Simulation summary

[PBEsol on HSE06 geometries] zinc-blende GaAs (F-43m), S on As's site next to a vacancy of Ga, charge -1, spin 1/2, about Cs symmetry: spin population summed over all As atoms = 0.81 electrons, spin population summed over all Ga atoms = 0.18 electrons, spin population summed over all S atoms = 0.01 electrons